Computed values

Q: What does r2SCAN give for Ni at an interstitial site in Fe5AlSi4 (P4/mmm, tetragonal)?
A: The relaxation volume of one Ni interstitial is 26.2 Å^3 and the change in total magnetic moment of the cell on adding one Ni atom is 4.84 Bohr magnetons.

Q: What does r2SCAN give for interstitial Ni in CoB (Pnma) (remark: with one B atom pushed out of its site)?
A: The relaxation volume of one Ni interstitial is 16.1 Å^3.

Task: estimate the r2SCAN result for Ni at an interstitial site in CuGa5O8 (F-43m, cubic).
Answer: relaxation volume of one Ni interstitial 17.0 Å^3 and change in total magnetic moment of the cell on adding one Ni atom 0.18 Bohr magnetons